Simulation summary

| Compound | Symmetry | Case | Theory | Result |
|---|---|---|---|---|
| barium platinate | P63cm, #185 | - | HSE06 hybrid DFT | computed smallest valence-to-conduction band separation at the same k-point 3.85 eV; mass per unit volume 8.15 g/cc; signed distance to the hull of all other phases (positive above) -66 meV/atom |
| Na5C4S2 | Immm, #71 | - | r2SCAN meta-GGA | mass per unit volume 1.91 g/cc; signed distance to the hull of all other phases (positive above) 47 meV/atom; energy of cohesion 4.45 eV atom⁻¹; DOS at EF 0.15 per eV per atom |
| Hg2GeTe4 | P212121 | - | r²SCAN+rVV10 | net spin moment 0.00 μB/atom |
| Y2Si2O7 | P21/m | - | r2SCAN meta-GGA | optical dielectric constant calculated with r2SCAN 3.10 |
| ordered Hg0.25Zn0.75Sb2 | P21, #4 | temperature: 600, bands: hse06, carriers: electrons, doping: 19 | strained cells' levels (r²SCAN, without spin-orbit coupling) | electron DP constant 1.8 eV |
| ZnSnO2 | Pbca, #61 | - | r²SCAN with independent particles and HSE06's gap, where absorption reaches 1 per μm | optical absorption edge taken at α = 1 μm⁻¹ 3.20 eV |
| LiAsTeO6 | P42nm, #102 | temperature: 300 | Boltzmann equation in PET-MAD, on a structure that the potential relaxed and DFT didn't | proportion of lattice thermal conductivity due to interband phonon tunnelling at 300 K (Boltzmann transport, machine-learned interatomic potential) 1.84 %; MLIP-BTE ratio of four-phonon to total scattering for heat-conducting modes at T = 300 K 3.9 %; Λ at κ_cum/κL = 0.5 (MLP-based phonon BTE, 300 K) 75.2 nm; κL along a at 300 K (MLIP, BTE) 17.44 W/(m K); lattice thermal conductivity along the b axis at 300 K from the Boltzmann transport equation with a machine-learning potential 17.44 W/(m K); c-axis phonon thermal conductivity κph at T = 300 K (Boltzmann transport equation, MLFF) 20.21 W/(m K) |
| CdTe3 | Im-3m, #229 | - | r²SCAN+rVV10, from the Fermi surface | mean intraband plasma frequency 7.90 eV |